DFT results

According to r²SCAN, CoIr2Sc3(010) surface [No. 65] (film thickness 13.4 Å) has an average nearest-neighbor distance ⟨d_NN⟩ of 2.714 angstrom, a vertical distance between the film's topmost and bottommost nuclei of 11.39 angstrom and a shortest interatomic distance of 2.651 angstrom. According to HSE12s, a two-dimensional crystal of CoCl3 [No. 148] (number of layers: 3) has a calculated energy gap of 3.73 eV. According to r²SCAN, ZnHg3CdTe5 [No. 5] has a cell length a of 6.460 angstrom, a b-axis lattice constant of 32.54 angstrom and a lattice parameter c of 4.566 angstrom. According to PBEsol, Hg3CdSe4 [No. 31] has a calculated HOMO-LUMO gap of 0.000 eV. According to PET-OMat-S (machine-learned potential), CsK4CuBi2 [R-3m] has a volume per atom of 40.9 Å³ per atom. At the PBEsol level, a neutral Hf vacancy defect in Ti2ZrHfAs2 [No. 107] (30-atom simulation cell) shows a near-Fermi-level density of states (DOS, window half-width ≈ 0.4 eV) of 0.696 states/eV per atom. According to HSE12s+SOC, a (001) film of Lu2ZrO5 (about 11 Å thick (on the ordered crystal's own axes)) has a calculated energy gap of 4.71 eV. At the PBEsol level, Ni2CuGeO6 [No. 146] shows a total magnetic moment per atom of 0.15 μ_B/atom. According to r2SCAN+SOC, SnPd2Sc2(100) surface [No. 127] (film thickness 11.2 Å) has a near-Fermi-level density of states (DOS, window half-width ≈ 0.2 eV) of 0.499 states/eV per atom. According to SevenNet-0 (machine-learned potential), Al-site Si in Al4Zn3Ba [No. 123] (substituted fraction x = 1/16) has a substitutional energy of 0.21 eV. According to r²SCAN, the neutral H interstitial in GeSi5 [No. 21] (48-atom simulation cell) has a maximum host-atom displacement of 0.442 angstrom. At the MS1 level, a two-dimensional crystal of MoWS3Se (remark: doubtful) shows a valence band maximum below the vacuum level of 5.55 eV. According to HSE06, a (001)-oriented slab of Al5Se8 (thickness ≈ 10 Å) has a near-Fermi-level density of states (DOS, window half-width ≈ 0.2 eV) of 0.212 states/eV per atom. At the HSE12s level, Ra2GeO4 [No. 139] shows a calculated energy gap of 4.10 eV. At the SOGGA level, Ga2Ba3 [No. 127] shows a near-Fermi-level density of states (DOS, window half-width ≈ 0.4 eV) of 1.258 states/eV per atom. According to r2SCAN+rVV10, BaNi2Cu3 [Cmcm] has a near-Fermi-level density of states (DOS, window half-width ≈ 0.4 eV) of 0.704 states/eV per atom.